Task: estimate the PET-OMAD-S (machine-learned potential) result for beryllium lithium bromide (BeLi2Br4) (space group I-42m, no. 121).
Answer: lowest ω_opt(Γ) (< 0 if imaginary) 38.74 cm⁻¹

Q: What does BEEF-vdW give for Ga2Al2P3Sb (space group C2)?
A: The lowest ω_opt(Γ) (< 0 if imaginary) is 90.00 cm⁻¹.

Q: What does HSE06 give for lanthanum cadmium mercury silicide (LaCd2HgSi) (space group I4mm, no. 107)?
A: The lowest ω_opt(Γ) (< 0 if imaginary) is 58.54 cm⁻¹.

Task: estimate the PET-OMAD-S (machine-learned potential) result for Pd2Au2Zn (space group I4/mmm).
Answer: lowest ω_opt(Γ) (< 0 if imaginary) 74.05 cm⁻¹

Task: estimate the HSE06 result for ditungsten boride (W2B) (space group I4/mcm, no. 140) (uniaxial [100] strain of +4.5%, laterally clamped).
Answer: lowest ω_opt(Γ) (< 0 if imaginary) -90.29 cm⁻¹

Task: estimate the PBEsol+D3(BJ) result for sodium aluminum telluride (NaAlTe2) (space group P-4m2, no. 115).
Answer: lowest ω_opt(Γ) (< 0 if imaginary) 36.66 cm⁻¹

Task: estimate the r2SCAN result for intermetallic MgZnGa (space group F-43m, no. 216).
Answer: lowest ω_opt(Γ) (< 0 if imaginary) 154.9 cm⁻¹, electron-phonon mass enhancement parameter λ 0.389 and electron mean free path at 300 K 14.72 nm

Q: What does PBEsol give for InGa2As3 (space group Cmc21)?
A: The lowest ω_opt(Γ) (< 0 if imaginary) is 38.55 cm⁻¹, the isotropic average of the lattice thermal conductivity tensor at 300 K is 14.61 W/m-K and the lattice thermal conductivity (κxx + κyy + κzz)/3 at 300 K with one isotope per element is 14.69 W/m-K.